Calculated properties

Task: estimate the G₀W₀@r2SCAN (with r2SCAN's spin-orbit coupling added) result for Ba8AuSb5 (space group I-4).
Answer: calculated min. direct gap (G0W0, incl. SOC) 1.19 eV and calculated ΔE_g (direct minus fundamental, SOC-corrected G0W0) 0.17 eV

Task: estimate the G₀W₀@r2SCAN (with r2SCAN's spin-orbit coupling added) result for Ga2SiTe (space group I-42d).
Answer: calculated min. direct gap (G0W0, incl. SOC) 1.54 eV and calculated ΔE_g (direct minus fundamental, SOC-corrected G0W0) 0.12 eV

Task: estimate the G₀W₀@r2SCAN (with r2SCAN's spin-orbit coupling added) result for SrAu2O4 (space group I41/a).
Answer: calculated min. direct gap (G0W0, incl. SOC) 3.21 eV and calculated ΔE_g (direct minus fundamental, SOC-corrected G0W0) 0.00 eV

Q: What does G₀W₀@r2SCAN (with r2SCAN's spin-orbit coupling added) give for Ag2SiTeS2 (space group Imm2)?
A: The calculated min. direct gap (G0W0, incl. SOC) is 1.82 eV and the calculated ΔE_g (direct minus fundamental, SOC-corrected G0W0) is 0.00 eV.

Task: estimate the G₀W₀@r2SCAN (with r2SCAN's spin-orbit coupling added) result for ordered Cd0.25Zn0.75Te (space group P-4m2).
Answer: calculated min. direct gap (G0W0, incl. SOC) 2.00 eV and calculated ΔE_g (direct minus fundamental, SOC-corrected G0W0) 0.00 eV

Q: What does G₀W₀@r2SCAN (with r2SCAN's spin-orbit coupling added) give for MoTe6O6F30 (space group P-1)?
A: The calculated min. direct gap (G0W0, incl. SOC) is 5.38 eV and the calculated ΔE_g (direct minus fundamental, SOC-corrected G0W0) is 0.00 eV.

Q: What does G₀W₀@r2SCAN (with r2SCAN's spin-orbit coupling added) give for ferroelectric TaLiO3?
A: The calculated min. direct gap (G0W0, incl. SOC) is 5.80 eV and the calculated ΔE_g (direct minus fundamental, SOC-corrected G0W0) is 0.03 eV.

Task: estimate the G₀W₀@r2SCAN (with r2SCAN's spin-orbit coupling added) result for RbBiSiS4 (space group P21/c).
Answer: calculated min. direct gap (G0W0, incl. SOC) 2.95 eV and calculated ΔE_g (direct minus fundamental, SOC-corrected G0W0) 0.12 eV

Task: estimate the G₀W₀@r2SCAN (with r2SCAN's spin-orbit coupling added) result for Ga2Ca3N4 (space group C2/c).
Answer: calculated min. direct gap (G0W0, incl. SOC) 3.48 eV and calculated ΔE_g (direct minus fundamental, SOC-corrected G0W0) 0.00 eV

Q: What does G₀W₀@r2SCAN (with r2SCAN's spin-orbit coupling added) give for Al4SrO7 (space group C2/c)?
A: The calculated min. direct gap (G0W0, incl. SOC) is 6.96 eV and the calculated ΔE_g (direct minus fundamental, SOC-corrected G0W0) is 0.00 eV.

Task: estimate the G₀W₀@r2SCAN (with r2SCAN's spin-orbit coupling added) result for ZnNa2Se2 (space group Ibam).
Answer: calculated min. direct gap (G0W0, incl. SOC) 3.58 eV and calculated ΔE_g (direct minus fundamental, SOC-corrected G0W0) 0.00 eV

Q: What does G₀W₀@r2SCAN give for TiSi2O6 (space group C2)?
A: The calculated min. direct gap (G0W0, incl. SOC) is 7.79 eV and the calculated ΔE_g (direct minus fundamental, SOC-corrected G0W0) is 0.08 eV.

Q: What does G₀W₀@r2SCAN (with r2SCAN's spin-orbit coupling added) give for Sr3CdS4 (space group P-43m)?
A: The calculated min. direct gap (G0W0, incl. SOC) is 3.92 eV and the calculated ΔE_g (direct minus fundamental, SOC-corrected G0W0) is 0.10 eV.

Q: What does G₀W₀@r2SCAN (with r2SCAN's spin-orbit coupling added) give for AgZn2InS4 (space group I-4)?
A: The calculated min. direct gap (G0W0, incl. SOC) is 2.25 eV and the calculated ΔE_g (direct minus fundamental, SOC-corrected G0W0) is 0.00 eV.

Q: What does G₀W₀@r2SCAN (with r2SCAN's spin-orbit coupling added) give for InAsSe (space group Pm)?
A: The calculated min. direct gap (G0W0, incl. SOC) is 1.80 eV and the calculated ΔE_g (direct minus fundamental, SOC-corrected G0W0) is 0.03 eV.

Q: What does G₀W₀@r2SCAN (with r2SCAN's spin-orbit coupling added) give for KSbClF3 (space group Pbca)?
A: The calculated min. direct gap (G0W0, incl. SOC) is 7.42 eV and the calculated ΔE_g (direct minus fundamental, SOC-corrected G0W0) is 0.03 eV.

Q: What does G₀W₀@r2SCAN (with r2SCAN's spin-orbit coupling added) give for Ba2SiS4 (space group Pnma)?
A: The calculated min. direct gap (G0W0, incl. SOC) is 4.90 eV and the calculated ΔE_g (direct minus fundamental, SOC-corrected G0W0) is 0.00 eV.

Task: estimate the G₀W₀@r2SCAN (with r2SCAN's spin-orbit coupling added) result for chalcopyrite BeSiAs2 (space group I-42d).
Answer: calculated min. direct gap (G0W0, incl. SOC) 1.87 eV and calculated ΔE_g (direct minus fundamental, SOC-corrected G0W0) 0.04 eV

Task: estimate the G₀W₀@r2SCAN (with r2SCAN's spin-orbit coupling added) result for Ba2ZnWO6 (space group Fm-3m).
Answer: calculated min. direct gap (G0W0, incl. SOC) 4.87 eV and calculated ΔE_g (direct minus fundamental, SOC-corrected G0W0) 0.06 eV

Task: estimate the G₀W₀@r2SCAN (with r2SCAN's spin-orbit coupling added) result for matlockite-type BaClF (space group P4/nmm).
Answer: calculated min. direct gap (G0W0, incl. SOC) 8.54 eV and calculated ΔE_g (direct minus fundamental, SOC-corrected G0W0) 0.00 eV

Task: estimate the G₀W₀@r2SCAN result for Mg2CaN2 (space group P-3m1).
Answer: calculated min. direct gap (G0W0, incl. SOC) 3.82 eV and calculated ΔE_g (direct minus fundamental, SOC-corrected G0W0) 0.00 eV

Q: What does G₀W₀@r2SCAN (with r2SCAN's spin-orbit coupling added) give for Hg2CdTe2S (space group Cmc21)?
A: The calculated min. direct gap (G0W0, incl. SOC) is 0.41 eV and the calculated ΔE_g (direct minus fundamental, SOC-corrected G0W0) is 0.00 eV.

Task: estimate the G₀W₀@r2SCAN (with r2SCAN's spin-orbit coupling added) result for NaTaN2 (space group I-42d).
Answer: calculated min. direct gap (G0W0, incl. SOC) 4.11 eV and calculated ΔE_g (direct minus fundamental, SOC-corrected G0W0) 0.12 eV

Task: estimate the G₀W₀@r2SCAN (with r2SCAN's spin-orbit coupling added) result for InSiSe3 (space group P-31m).
Answer: calculated min. direct gap (G0W0, incl. SOC) 2.19 eV and calculated ΔE_g (direct minus fundamental, SOC-corrected G0W0) 0.33 eV

Q: What does G₀W₀@r2SCAN (with r2SCAN's spin-orbit coupling added) give for BeHg3Te4 (space group P-43m)?
A: The calculated min. direct gap (G0W0, incl. SOC) is 0.71 eV and the calculated ΔE_g (direct minus fundamental, SOC-corrected G0W0) is 0.00 eV.

Task: estimate the G₀W₀@r2SCAN (with r2SCAN's spin-orbit coupling added) result for Al2SiSe (space group I-42d).
Answer: calculated min. direct gap (G0W0, incl. SOC) 2.20 eV and calculated ΔE_g (direct minus fundamental, SOC-corrected G0W0) 0.16 eV

Q: What does G₀W₀@r2SCAN (with r2SCAN's spin-orbit coupling added) give for WO2F2 (space group Pmc21)?
A: The calculated min. direct gap (G0W0, incl. SOC) is 6.01 eV and the calculated ΔE_g (direct minus fundamental, SOC-corrected G0W0) is 1.09 eV.

Q: What does G₀W₀@r2SCAN (with r2SCAN's spin-orbit coupling added) give for Sr3B2S6 (space group C2/c)?
A: The calculated min. direct gap (G0W0, incl. SOC) is 4.17 eV and the calculated ΔE_g (direct minus fundamental, SOC-corrected G0W0) is 0.02 eV.

Task: estimate the G₀W₀@r2SCAN (with r2SCAN's spin-orbit coupling added) result for NbAlSr2O6 (space group Fm-3m).
Answer: calculated min. direct gap (G0W0, incl. SOC) 5.07 eV and calculated ΔE_g (direct minus fundamental, SOC-corrected G0W0) 0.00 eV

Q: What does G₀W₀@r2SCAN (with r2SCAN's spin-orbit coupling added) give for Cs4Ge3I10 (space group I4/mmm)?
A: The calculated min. direct gap (G0W0, incl. SOC) is 1.07 eV and the calculated ΔE_g (direct minus fundamental, SOC-corrected G0W0) is 0.00 eV.

Q: What does G₀W₀@r2SCAN give for Al2Si2O7 (space group C2/c)?
A: The calculated min. direct gap (G0W0, incl. SOC) is 8.93 eV and the calculated ΔE_g (direct minus fundamental, SOC-corrected G0W0) is 0.00 eV.

Task: estimate the G₀W₀@r2SCAN (with r2SCAN's spin-orbit coupling added) result for Pb3SrS4 (space group Pm-3m).
Answer: calculated min. direct gap (G0W0, incl. SOC) 0.63 eV and calculated ΔE_g (direct minus fundamental, SOC-corrected G0W0) 0.00 eV